DFT results

Calculations on Rb2PbZnCl6 in R-3 with r²SCAN+rVV10 yield a nearest neighbours (Zn–Cl) of 2.45 Å, a nearest neighbours (Pb–Cl) of 2.83 Å and a nearest neighbours (Rb–Cl) of 3.30 Å.

Calculations on Co3Ge2 in P-6m2 with DFT-r2SCAN yield a nearest neighbours (Co–Ge) of 2.26 Å and a nearest neighbours (Co–Co) of 2.32 Å.

With r²SCAN+rVV10, we obtain for hexagonal GaMo$_3$Te$_3$ in P6$_3$/m, #176 a nearest neighbours (Mo–Mo) of 2.63 Å, a nearest neighbours (Mo–Te) of 2.82 Å and a nearest neighbours (Ga–Te) of 3.36 Å.

With DFT-r2SCAN, we obtain for tetragonal SrAu$_2$Si$_2$ in P4/nmm, #129 a nearest neighbours (Au–Si) of 2.51 Å and a nearest neighbours (Sr–Si) of 3.34 Å.